DFT results

We ran SevenNet-l3i5+D3(BJ) (machine-learned potential) on trigonal ZnHgS2 (No. 156) and found that its C44 is 14.54 GPa, its ν_VRH is 0.375, its isotropic aggregate V_P is 3.789 km s⁻¹, its transverse wave speed c_T in a polycrystalline solid is 1.696 km s⁻¹ and its Θ_D (elastic) is 201.3 K.
When orthorhombic RbBeBr3 (No. 36) is calculated with PET-OMat-S (machine-learned potential), the atomic volume is 34.9 Å3/atom.
When rhombohedral Zr2V3Al (No. 166) is calculated with SevenNet-0 (machine-learned potential), the formation energy is -0.10 eV/atom.
When tetragonal Al4NAs2Sb (No. 82) is calculated with AFQMC, the cohesive energy of the solid is 4.049 eV/atom.
We ran PBEsol on monoclinic Sr2CaPbTe4 (No. 10) and found that its Θ_D (elastic) is 203.2 K.
When tetragonal BaRh2B2 (No. 139) is calculated with PBEsol, the ρ_0λ along c is 41.53 10⁻¹⁶ Ω m².
We ran rev-vdW-DF2 on orthorhombic Si2CGe (No. 31) (+1.2% uniaxial strain along [010]) and found that its density of states within about 0.2 eV of the Fermi energy is 0.168 states/eV per atom.
We ran MACE-MPA-0 (machine-learned potential) on rhombohedral TiNb2GaC3 (No. 160) (remark: doubtful: the cell is unstable against strain in DFT) and found that its C11 is 271.1 GPa, its C12 is 190.8 GPa, its C13 is 145.6 GPa, its C33 is 212.0 GPa and its C44 is 10.30 GPa.
When AlVO4 (F-43m) is calculated with BLYP, the ν_VRH is 0.387, the isotropic aggregate V_P is 8.261 km s⁻¹, the transverse wave speed c_T in a polycrystalline solid is 3.541 km s⁻¹ and the Θ_D (elastic) is 425.6 K.
We ran PBEsol on trigonal LiGeP (No. 156) (remark: doubtful: two programs disagree under PBEsol) and found that its lowest q = 0 optical phonon frequency ν_opt (minus sign if imaginary) is 136.1 1/cm.
When trigonal MgCdZnO3 (No. 156) (-1% biaxial strain in the (0001) plane) is calculated with HSE06, the computed energy band gap is 1.85 eV.
We ran MACE-MPA-0 (machine-learned potential) on rhombohedral MgCdZn2O4 (No. 160) and found that its K_0 is 109 GPa.
When orthorhombic RuPtO4 (No. 65) (+1.2% biaxial strain in the (001) plane) is calculated with PBEsol, the atomic volume is 10.7 Å3/atom.
When Sc2InAlN4 (R-3m) is calculated with PBEsol, the lowest q = 0 optical phonon frequency ν_opt (minus sign if imaginary) is 118.2 1/cm, the mean clamped-ion dielectric constant is 8.529, the mean long-wavelength refractive index is 2.920 and the birefringence n_∥ − n_⊥ relative to the optic axis is -0.041.
We ran r2SCAN0 on tetragonal NaAgS (No. 129) and found that its computed energy band gap is 2.27 eV.
When rhombohedral Sb (+3.38% shear strain between [1-100] and [0001]) is calculated with LDA (VWN), the density of states within about 0.2 eV of the Fermi energy is 0.075 states/eV per atom.